{"formula": "Rh(acac)3* -> Rh(acac)2* + acac* on Rh(211), acac precoverage 1.1 per nm²", "case": "1.78 nm² cell, acac: acetylacetonate", "xc": "r²SCAN+rVV10//rev-vdW-DF2", "remark": "the same calculation in rev-vdW-DF2 missed its lab check on clean surfaces' barriers; DFT didn't follow the whole path; the slab's lower magnetic state isn't used", "reaction barrier measured from the adsorbed reactant [eV]": 1.37}
{"formula": "amorphous indium gallium zinc oxide (In:Ga:Zn = 4:1:1 in atomic ratio) with interstitial hydrogen", "case": "realization no. 3 of the 174-atom cell, electron chemical potential at the CBM, atomic reference ½H2", "xc": "r²SCAN", "remark": "a learned potential made the glass; the activation energy is too high, to judge by measurements", "combined formation (lowest) and long-range migration energy, E_f + Eb, in the +1 charge state [eV]": -0.19}